Within DFT-HSE06, oxygen-site nitrogen in monoclinic hafnium dioxide (P2_1/c, No. 14) (on the O site with 3 Hf neighbours at a mean 2.08 Å, net spin 1 μB at charge +4 and 0 μB at charge +3, in a metastable form at charge +4) (remark: it has rearranged away from the named sites; one charge is never the lowest (negative U)) is found to have a mass-weighted displacement ΔQ between charge states +4 and +3 of 2.80 amu^½ Å and a maximum atomic displacement between charge states +4 and +3 of 0.16 Å.